First-principles data

amorphous InGaZnO_x (In/Ga/Zn molar ratio 2/3/1), O atom (bonded to 2 In and 1 Ga; 3.28 Å from the defect) at an O vacancy (charge 0; the missing O was bonded to 2 In and 2 Ga; nearest metals Ga at 1.7 Å, In at 1.9 Å, Ga at 2.6 Å, In at 2.7 Å and Ga at 3.6 Å) | r²SCAN (remark: such values missed their lab check; a learned potential made the glass) | C_Q(¹⁷O) 5.36 MHz | quadrupolar asymmetry parameter ηQ 0.19
Si–O bond-breaking reaction of the HF2⁻ anion with the gallium silicate cluster Si(OH)3-OGa(OH)2(H2O) in water, 3 additional explicit water molecules, 1 M etchant, associative mechanism | ωB97M-V/C-PCM//B3LYP-D4 (remark: this method missed its lab check; includes the metal's uptake of water; the metal may hold too few waters; forms with a further bridge, which can be much lower, were left out) | ΔGRC relative to isolated reactants (T = 25 °C) -14.2 kJ/mol
wet-etch step in which aqueous OH⁻ breaks the Ta-O bond of the Ta2O5 cluster model TaO(OH)2-OTaO(OH)2, etchant at 1 mol/L, no additional explicit waters, hydrolysis path | PBE0-D3(BJ)/SMD//B3LYP-D4 (remark: this method missed its lab check; rough, as its top isn't a saddle; the metal has fewer neighbors than in many solids, so may react far more easily than its film; the metal may hold too few waters; with so few waters the barrier may be far off; ωB97M-V's barriers on metals are below measured ones; forms with a further bridge, which can be much lower, were left out) | ΔG‡(25 °C, largest rise from reactants or any earlier minimum) 61.5 kJ/mol | log10 of the Eyring rate constant per bond (s⁻¹) at 25 °C and 1 M etchant 2.0
initially clean Rh(111) after adsorption of 12.1 Br atoms per nm², removal of one surface atom as RhBr3(g), surface unit cell of 0.75 nm² | r2SCAN+rVV10 (remark: not checked against measurements; a rebuilt layer, which a real surface needn't reach; an upper bound; r2SCAN+rVV10's magnetism here may be an artefact) | removal energy at the easiest site found, with any ligands taken from the surface 2.67 eV
Si2H6 adsorbed on fluorinated rutile TiO2(110), with 5.2 terminal F and 5.2 bridging F per nm², coverage 0.87 per nm², intact | r2SCAN+rVV10 (remark: the surface is metastable, as it has a lower form; at best metastable, as a reacted form is lower in r2SCAN+rVV10; some Bader basins are ill defined) | net charge of the adsorbed species by Bader partitioning 0.04 e
the reaction Al(N(CH3)2)(CH3)* → Al(N(CH3)2)* + CH3* on Al-terminated D023-ZrAl3(110) | harmonic transition-state theory on RPBE//rev-vdW-DF2 | 200 °C forward rate constant, log10(k/s⁻¹) 4.3 | 300 °C forward rate constant, log10(k/s⁻¹) 5.7 | 400 °C forward rate constant, log10(k/s⁻¹) 6.7 | log10 of the reverse rate constant in s⁻¹ at 300 °C, per site at unit coverages 10.7
hydroxylated MgO(111), with 13.1 bridging OH per nm², recoil ejection of Mg from the surface, outward normal impulse on the magnesium atom, bound to the surface via 6 oxygen neighbors and recessed 2.02 Å from the highest atom, 0.91 nm² simulation cell at 0 K | PBEsol on r2SCAN geometries (remark: not checked against measurements) | unrelaxed removal energy of neutral Mg (all atoms fixed) 11.42 eV
short-circuited CoAl(110)/Hf0.5Zr0.5O2(001)/CoAl(110) capacitor with a ferroelectric Pca2_1 film, 8 cation planes thick, ordered alloy, CsCl-type CoAl strained to fit the film, abrupt single-domain model, polarization counted from cubic fluorite, polarized from bottom to top, with one O vacancy in the outermost layer at the bottom interface, one per 79 Å², neutral cell, planes counted from the interface that the polarization points away from | r2SCAN+rVV10 (remark: not checked against measurements; the electrode is strained by up to 6.9%) | energy shift of the bands in cation layer 1 upon defect formation (EF set to zero) 0.15 eV | energy shift of the bands in cation layer 2 upon defect formation (EF set to zero) 0.10 eV | energy shift of the bands in cation layer 3 upon defect formation (EF set to zero) 0.10 eV | energy shift of the bands in cation layer 4 upon defect formation (EF set to zero) 0.08 eV | energy shift of the bands in cation layer 5 upon defect formation (EF set to zero) 0.06 eV | energy shift of the bands in cation layer 6 upon defect formation (EF set to zero) 0.04 eV
amorphous InGaZnO_x (In/Ga/Zn molar ratio 2/1/3), O atom (bonded to 2 In, 1 Ga and 1 Zn; to 1 In, 1 Ga and 1 Zn without the defect; 3.48 Å from the defect) at interstitial H (charge +1; as a hydroxyl; nearest metals Ga at 2.2 Å, Zn at 2.4 Å, Zn at 2.6 Å, Ga at 2.9 Å and In at 2.9 Å) | r²SCAN (remark: not checked against measurements; a learned potential made the glass; without the cell's charged background, about 0.2 eV higher per unit of positive charge; with the core hole its sign may differ) | ΔEB(O 1s, initial state) with respect to the pristine-film O average 0.28 eV | initial-state chemical shift of the O 1s XPS binding energy from the same atom's defect-free value 0.22 eV
breaking of the Si-N bond of the SiN_x model cluster SiH(OH)2-NHSiH3 by the H3PO4/H3O⁺ pair in water, extra explicit H2O: 3, etchant: 1 mol/L, preassociated, mechanism: associative | ωB97M-V/SMD//B3LYP-D4 (remark: this method missed its lab check) | ΔGRC relative to isolated reactants (T = 25 °C) 19.7 kJ/mol | Gibbs energy of activation for TS1 measured from the separated reactants (Si-O formation and H transfer, 25 °C) 20.6 kJ/mol | ΔG(separated reactants → intermediate adduct) at 25 °C 2.8 kJ/mol | ΔG‡(TS2) with respect to the separated reactants for Si–N bond scission at 25 °C 12.3 kJ/mol | Gibbs free energy change from the separated reactants to the product complex at 25 °C -48.7 kJ/mol
CoCp(CO)2 adsorbed on Ge(100)-(2×1), with one OH and one H on each dimer, and every OH on the same side of the row, adsorbed without dissociation, 0.78/nm² | HSE06-D3//r2SCAN+rVV10 (remark: not checked against measurements; at best metastable, as a reacted form is lower in r2SCAN+rVV10) | adsorption energy (negative if bound) -0.62 eV
a single Zn adatom on monolayer 1T-PtS2 | r2SCAN+rVV10 | d_min(adatom–S) at the saddle point of the lowest-energy hopping path 3.00 Å | height above the topmost atom of the clean surface at the saddle point of the lowest-barrier hop 2.40 Å | Bader charge at the transition state of the lowest-barrier hop 0.15 e | adatom spin moment magnitude (Hirshfeld) at the lowest-barrier hopping saddle point 0.00 μ_B
zincblende cadmium telluride, As-on-Te substitution, spin magnetic moments of 1 and 0 μB in charge states 0 and -1, respectively | HISS (remark: one charge is never the lowest (negative U); this method missed its lab check) | (-1/0) level relative to the valence band maximum 0.26 eV | (-1/0) level's depth below the conduction band minimum 1.59 eV; vs experiment: CdTe (F-43m): defect level above the valence band = 0.1 eV (for As, acceptor, Te site), defect level above the valence band = 92 meV (for As, acceptor, Te site, photoluminescence)
gaseous SbO2F, name: fluorodioxoantimony | binary-encounter-Bethe (BEB) theory on G0W0 levels//ωB97X-D3(BJ) (remark: not checked against measurements) | electron-impact TICS at 200 eV 6.72 Å² | electron-impact TICS at 500 eV 4.20 Å² | electron-impact TICS at 1000 eV 2.61 Å²
gas-phase protolysis Pt(MeCp)(CH3)(OH)2 + H2O → Pt(MeCp)(OH)3 + CH4 | PBE0-D3(BJ)//ωB97X-D3(BJ) (remark: the same calculation in ωB97M-V missed its lab check on activation energies) | activation enthalpy ΔH‡ at 298 K for the singlet pathway from isolated reactants 188.4 kJ/mol
amorphous InGaZnO_x (In/Ga/Zn molar ratio 3/2/1), O atom (bonded to 3 In and 1 Zn; 3.04 Å from the defect) at interstitial H (charge -1; as H on metal; nearest metals In at 1.8 Å, Ga at 2.5 Å, Zn at 2.7 Å, In at 3.0 Å and Ga at 3.1 Å) | r²SCAN (remark: such values missed their lab check; a learned potential made the glass; usually not the lowest form at this charge) | C_Q(¹⁷O) 3.69 MHz | quadrupolar asymmetry parameter ηQ 0.65
monoclinic HfO2 (space group P21/c), In on Hf's site next to interstitial H, net spin 0 μB at charge 0 and 1 μB at charge -1 | HISS (remark: one charge is never the lowest (negative U)) | ΔQ in the one-dimensional configuration coordinate diagram (0/-1) 2.46 amu^½ Å | max. atomic displacement, 0/-1 0.20 Å
hydrolysis of the Ga–As bond in the GaAs cluster model Ga(OH)2(H2O)-AsH2 by H2O in aqueous solution, hydrolysis pathway, in pure water, 3 extra water molecules treated explicitly | r2SCAN-D4/SMD//B3LYP-D4 (remark: this method missed its lab check; in ωB97M-V/SMD it lies below a neighboring minimum, so is no barrier from that side; includes the metal's uptake of water; the metal may hold too few waters) | ΔG‡(TS2) with respect to the separated reactants for Ga–As bond scission at 25 °C 16.5 kJ/mol
cyclo[C(CHCH3)CHCHCHCH] adsorbed on Ir (111) pre-dosed with 3.9 N per nm², 1.03 nm² surface supercell | r2SCAN+rVV10//rev-vdW-DF2 (remark: the same calculation in rev-vdW-DF2 missed its lab check on clean surfaces) | adsorption energy E_ads (negative = bound) -3.66 eV | coverage-induced change in adsorption energy from the clean surface (positive if weaker) 0.60 eV
amorphous InGaZnO_x (In/Ga/Zn molar ratio 5/1/6), pristine | r2SCAN ΔSCF (remark: such values missed their lab check; a learned potential made the glass) | mean over 7 quenched samples of the change in the mean EB(O 1s) − EB(Ga 2p) relative to crystalline β-Ga2O3 -0.44 eV | Δ⟨EB(O 1s) − EB(Ga 2p)⟩ relative to crystalline β-Ga2O3, minimum of 7 quenched samples -0.54 eV | change in mean BE difference (O 1s minus Ga 2p) relative to crystalline β-Ga2O3, upper extreme of 7 quenched samples -0.27 eV | 1-standard-deviation spread of the change in the mean oxygen 1s minus gallium 2p binding energy difference over 7 quenched samples 0.09 eV | Δ⟨BE(O 1s) − BE(In 3d)⟩ vs crystalline In2O3, mean of 7 quenched samples -0.03 eV | shift in mean EB(O 1s) − EB(In 3d) with respect to crystalline In2O3, lowest of 7 quenched samples -0.08 eV
hafnon (hafnium silicate), B-on-Si substitution neighboring a B-on-Si substitution, charge -1, spin 1/2, about C1 symmetry, nucleus: B with 4 O at 1.44 to 1.63 Å, part of the defect, 1.63 Å from the atom with the most spin | PBEsol on HSE06 geometries (remark: this charge is never the stable one) | isotropic ¹¹B hyperfine coupling constant -11.7 MHz | ¹¹B anisotropic hyperfine constant b (A∥ = a + 2b) 1.37 MHz | CQ(¹¹B) 1.31 MHz | site spin magnetisation (Voronoi-cell integration) -0.011 electrons
wurtzite AlN with Sr on 12.5% of the cation sites and Ge on 12.5% of the cation sites, stress-free, one quasi-random Al36Sr6Ge6N48 cell, lowest unconstrained path found for polarization reversal in 48 formula units | HSE06 on r2SCAN+rVV10 geometries | computed energy band gap (at the transition state) 2.44 eV
the aqueous cleavage of the Si-N bond of Si(NHSiH3)F2-NHSiH3 (a cluster model of silicon nitride) by OH⁻ with N(CH3)4⁺, 3 further explicit waters, etchant at 1 mol/L, its parts already together, associative path | LC-ωPBE-D3(BJ)/SMD//B3LYP-D4 (remark: this method missed its lab check) | ΔGRC relative to isolated reactants (T = 25 °C) 28.1 kJ/mol | free-energy difference at 25 °C (first intermediate, an adduct, minus separated reactants) -52.2 kJ/mol | free energy of the hydrogen-transfer transition state TS2 with respect to the isolated reactants at 25 °C -5.5 kJ/mol | ΔG of the second intermediate vs. separated reactants (adduct, 25 °C) -2.8 kJ/mol | Gibbs free energy change from the separated reactants to the product complex at 25 °C -75.3 kJ/mol
Ga2O3 in the amorphous state, Ga atom (bonded to 6 O; 3.11 Å from the defect) at interstitial H (charge -1; as a hydroxyl; nearest metals Ga at 2.5 Å, Ga at 2.5 Å, Ga at 2.8 Å, Ga at 2.9 Å and Ga at 3.1 Å) | r²SCAN (remark: such values missed their lab check; a learned potential made the glass; metals trap two of the electrons) | C_Q (e²qQ/h) of ⁷¹Ga 19.2 MHz | quadrupolar asymmetry parameter ηQ 0.68
wurtzite ZnO with 4.17% Li and 4.17% B on the cation sublattice, no applied stress, one quasirandom Zn44Li2B2O48 supercell, single-domain homogeneous reversal by way of the h-BN-type structure | r2SCAN+rVV10 (remark: not checked against measurements) | barrier height for polarization switching 120.7 meV per formula unit | total energy change on polarization reversal with the dopant configuration frozen -2.3 meV per formula unit | Ps = ΔP/2 along the c axis 87.8 μC/cm2
reaction (Cp)* → cyclo[CCHCHCHCH]* + H* on Si-terminated NiSi2(111) precovered with 7.8 O per nm², 1.15 nm² surface supercell | harmonic transition-state theory on rev-vdW-DF2 (remark: this method missed its lab check on clean surfaces' barriers; the surface itself rearranges; the layer rearranges into a lower form than its reference; the layer has a lower arrangement that the search missed; counts from the reactant's rearranged layer; the search may have missed a lower arrangement of the layer; may include a further rebuilding of the surface; may be too fast, as any rise to the separated fragments isn't counted) | 200 °C forward rate constant, log10(k/s⁻¹) -1.8 | 300 °C forward rate constant, log10(k/s⁻¹) 0.9 | 400 °C forward rate constant, log10(k/s⁻¹) 2.8
oxidative addition Ru(C6H6)(g) + CH4(g) → RuH(C6H6)(CH3)(g) | PBE0-D3(BJ)//ωB97X-D3(BJ) (ωB97X-V for some structures) (remark: the same calculation in ωB97M-V missed its lab check on activation energies; spin-contaminated; a lower saddle may exist; a far lower saddle may exist) | 298 K enthalpy of the transition structure for elementary step 2 of 2 on the singlet PES relative to infinitely separated reactants 13.3 kJ/mol
a shorted capacitor of polar (Pca21) ZrO2 (001) between W(110) electrodes, 8 cation planes thick, bcc W strained to fit the film, abrupt single-domain model, polarization counted from cubic fluorite, with 1/2 N added for each outermost cation at its top interface, polarized away from the top interface, at the interface that the polarization points away from | r2SCAN+rVV10 (remark: not checked against measurements) | areal number density of film Zr to electrode W contacts 25.0 per nm² | shortest Zr(film)–W(electrode) distance 3.00 Å | average contact length d_avg from zirconium in the film to tungsten in the electrode 3.53 Å
2H-phase MoS2 (P63/mmc) with 3.12% Re-for-Mo substitution (dopant concentration 5.8×10²⁰ cm⁻³), non-SOC calculation, bulk layered phase, ordered array of charge-neutral dopants, undoped lattice constants from r2SCAN+rVV10 | LAK on r2SCAN+rVV10 geometries (remark: not checked against measurements) | atom-projected weight of Re at the conduction band edge EC 6.5 % | CB edge exchange splitting (minority spin minus majority spin) 0.026 eV
bare β-Si3N4(10-10), surface N atom (bonded to 3 Si; 2.1 Å below the adsorbate-free surface's top heavy atom) beside intact adsorbed acetic acid, coverage 0.76 per nm² | HSE06 ΔSCF on r2SCAN+rVV10 geometries (remark: its lab check passed, but had no case like this; at best metastable, as a reacted form is lower; a bond of the surface opens) | N 1s BE (vs. E_vac of the adsorbate-free surface, one-point calibration to experiment) 403.09 eV | ΔBE(N 1s) vs. the substrate peak -0.50 eV
the reaction N2H4* → NH2NH* + H* on Ru(10-15) precovered with 1.8 (EtCp) per nm², 1.69 nm² cell | r2SCAN+rVV10//rev-vdW-DF2 (remark: not checked against measurements) | reaction energy E_rxn, non-interacting separate adsorbates -1.12 eV
vacant N site near the boundary between SiO2 and GaN(1-100), 1.7 Å inside the GaN layer from interface no. 1, 4-fold Ga coordination | HSE (remark: one site in one model; one charge is only metastable; this method missed its lab check) | (-2/-3) charge transition level above the VBM of GaN 4.51 eV | thermodynamic transition level (-2/-3), energy below the conduction band edge of GaN -1.30 eV | (-2/-3) charge transition level above the a-SiO2 VBM 5.40 eV | E_CBM(a-SiO2) − ε(-2/-3) 2.07 eV